{"formula": "(100)-oriented Pd2Ca2Ge surface", "sg": "#15", "case": "9.4 Å thick film", "xc": "r2SCAN+SOC", "near-Fermi-level density of states (DOS, window half-width ≈ 0.2 eV) [states/eV per atom]": 0.426}
{"formula": "(001)-oriented Ni2Fe surface", "sg": "#63", "case": "8.7 Å thick film", "xc": "r²SCAN", "near-Fermi-level density of states (DOS, window half-width ≈ 0.2 eV) [states/eV per atom]": 0.634, "spin polarisation near the Fermi level [%]": -56.75, "largest atomic spin magnetic moment [μ_B]": 3.315}
{"formula": "(10-11)-oriented Sn4Mn6LaGe2 surface", "sg": "#191", "case": "4.1 Å thick film", "xc": "r²SCAN", "near-Fermi-level density of states (DOS, window half-width ≈ 0.2 eV) [states/eV per atom]": 0.643, "spin polarisation near the Fermi level [%]": -22.95, "largest atomic spin magnetic moment [μ_B]": 4.290}
{"formula": "(110)-oriented Zn4Ag4Au5 surface", "sg": "#87", "case": "21.3 Å thick film", "xc": "PBEsol", "near-Fermi-level density of states (DOS, window half-width ≈ 0.2 eV) [states/eV per atom]": 0.289}
{"formula": "ScZr2P", "sg": "Cmcm", "case": "(001) surface, 12.5 Å film", "xc": "r2SCAN+SOC", "near-Fermi-level density of states (DOS, window half-width ≈ 0.2 eV) [states/eV per atom]": 0.905}
{"formula": "(11-20)-oriented InCu2IrSc4 surface", "sg": "#166", "case": "7.0 Å thick film", "xc": "r²SCAN", "near-Fermi-level density of states (DOS, window half-width ≈ 0.2 eV) [states/eV per atom]": 0.815}
{"formula": "(101)-oriented D8m pentavanadium trisilicide surface", "case": "6.3 Å thick film", "xc": "r²SCAN", "near-Fermi-level density of states (DOS, window half-width ≈ 0.2 eV) [states/eV per atom]": 0.835}
{"formula": "(001)-oriented Pt5P2 surface", "sg": "#15", "case": "3.7 Å thick film", "xc": "HSE06", "remark": "doubtful", "near-Fermi-level density of states (DOS, window half-width ≈ 0.2 eV) [states/eV per atom]": 0.356}
{"formula": "(11-20)-oriented RhLa2 surface", "sg": "#166", "case": "10.6 Å thick film", "xc": "PBEsol", "near-Fermi-level density of states (DOS, window half-width ≈ 0.2 eV) [states/eV per atom]": 1.056}
{"formula": "(001)-oriented NiTa surface", "sg": "#129", "case": "17.3 Å thick film", "xc": "r2SCAN+rVV10", "near-Fermi-level density of states (DOS, window half-width ≈ 0.2 eV) [states/eV per atom]": 0.655}
{"formula": "(10-10)-oriented VZr2C surface", "sg": "#194", "case": "11.1 Å thick film", "xc": "r²SCAN", "remark": "doubtful", "near-Fermi-level density of states (DOS, window half-width ≈ 0.2 eV) [states/eV per atom]": 0.566, "spin polarisation near the Fermi level [%]": -4.35}
{"formula": "(010)-oriented Sc4CN surface", "sg": "#12", "case": "8.1 Å thick film", "xc": "PBEsol", "near-Fermi-level density of states (DOS, window half-width ≈ 0.2 eV) [states/eV per atom]": 0.938}
{"formula": "(100)-oriented ScSrSb surface", "sg": "#129", "case": "6.8 Å thick film", "xc": "r²SCAN", "near-Fermi-level density of states (DOS, window half-width ≈ 0.2 eV) [states/eV per atom]": 0.811}
{"formula": "(11-20)-oriented Zr2HfN surface", "sg": "#166", "case": "4.8 Å thick film", "xc": "HLE17", "near-Fermi-level density of states (DOS, window half-width ≈ 0.2 eV) [states/eV per atom]": 1.117}
{"formula": "(100)-oriented GaPd2Y surface", "sg": "#62", "case": "3.6 Å thick film", "xc": "r2SCAN+D3(BJ)-ATM", "remark": "doubtful", "near-Fermi-level density of states (DOS, window half-width ≈ 0.2 eV) [states/eV per atom]": 0.441}
{"formula": "(10-10)-oriented AlPdLu surface", "sg": "#189", "case": "6.2 Å thick film", "xc": "r²SCAN", "remark": "doubtful", "near-Fermi-level density of states (DOS, window half-width ≈ 0.2 eV) [states/eV per atom]": 0.893}
{"formula": "LaY4Al5", "sg": "P4/mmm", "case": "(101) surface, 10.6 Å film", "xc": "HSE06", "near-Fermi-level density of states (DOS, window half-width ≈ 0.2 eV) [states/eV per atom]": 0.487}
{"formula": "(010)-oriented RhV4 surface", "sg": "#12", "case": "6.2 Å thick film", "xc": "r2SCAN+SOC", "near-Fermi-level density of states (DOS, window half-width ≈ 0.2 eV) [states/eV per atom]": 1.110}
{"formula": "Ag2RhBr6", "sg": "P-31m", "case": "sheet, 1 layer", "xc": "r2SCAN+rVV10", "near-Fermi-level density of states (DOS, window half-width ≈ 0.2 eV) [states/eV per atom]": 1.198}
{"formula": "(010)-oriented Sn2Au3Mg8 surface", "sg": "#65", "case": "13.7 Å thick film", "xc": "HSE06", "near-Fermi-level density of states (DOS, window half-width ≈ 0.2 eV) [states/eV per atom]": 0.429}
{"formula": "InAu2Sb", "sg": "P-6m2", "case": "(11-20) surface, 8.6 Å film", "xc": "LDA", "remark": "doubtful", "near-Fermi-level density of states (DOS, window half-width ≈ 0.2 eV) [states/eV per atom]": 0.516}
{"formula": "CeCoGe3", "sg": "I4mm", "xc": "LDA", "near-Fermi-level density of states (DOS, window half-width ≈ 0.2 eV) [states/eV per atom]": 1.567}
{"formula": "Mo3Ta2Ti", "sg": "#123", "xc": "v2-sregTM", "near-Fermi-level density of states (DOS, window half-width ≈ 0.2 eV) [states/eV per atom]": 1.146}
{"formula": "SnIr2Sc3", "sg": "#123", "xc": "vdW-DF3-opt2", "near-Fermi-level density of states (DOS, window half-width ≈ 0.2 eV) [states/eV per atom]": 0.433}